{"formula": "TiPdNiGa", "sg": "F-43m", "case": "(110) surface, 6.4 Å film", "xc": "GGA-PBEsol", "DOS near E_F (about ±0.2 eV) [states/eV per atom]": 0.658}
{"formula": "(110)-oriented ordered RuGe0.5Sn0.5 surface", "sg": "P4/mmm", "case": "thickness t = 6.5 Å", "xc": "GGA-PBEsol", "DOS near E_F (about ±0.2 eV) [states/eV per atom]": 0.811}
{"formula": "(11-20)-oriented GeMoRu surface", "sg": "P-6m2", "case": "thickness t = 4.2 Å", "xc": "r²SCAN", "DOS near E_F (about ±0.2 eV) [states/eV per atom]": 0.797}
{"formula": "Hf4MoPd3", "sg": "P4/mmm", "xc": "GGA-PBEsol", "DOS near E_F (about ±0.2 eV) [states/eV per atom]": 0.837, "G_Hill [GPa]": 43.83, "Hill-averaged Young's modulus [GPa]": 120.8, "single-crystal elastic constant C11 [GPa]": 210.7, "single-crystal elastic constant C12 [GPa]": 147.1, "single-crystal elastic constant C13 [GPa]": 140.3}